Calculated properties

Crystal & Symmetry & Case & Theory & Remark & Result \\
\hline
monoclinic hafnium dioxide & P2₁/c & Hf-vacancy-assisted migration of Hf-site Nb, path: the lowest for long-range travel along one line, charge -3 & DFT (PBEsol) & a rival form or path lies close; not checked against measurements & pressure derivative of the migration barrier, dE_m/dP 5.6 Å^3; slope of migration energy vs. tensile biaxial strain in the (001) plane -10 meV/%; change in migration barrier per unit tensile strain, uniaxial stress along [100] -71 meV/% \\
diamond (carbon) & - & Mn interstitial migration, path: the lowest for long-range travel, charge +1 & hybrid DFT (HSE06) & a doubtful electronic state; the same calculation in r2SCAN missed its lab check & pressure derivative of the migration barrier, dE_m/dP 1.5 Å^3; strain derivative of the migration barrier for biaxial strain in the (001) plane (tensile positive), minimum over orientations -120 meV/%; biaxial strain sensitivity of the activation energy for migration, (001) plane, tension positive, signed maximum over orientations -57 meV/%; lowest (signed) strain coefficient of the migration energy among orientations, under uniaxial tension along [110] -143 meV/%; max. dE_m/dε over orientations (uniaxial stress ∥ [110], tensile ε > 0) 87 meV/% \\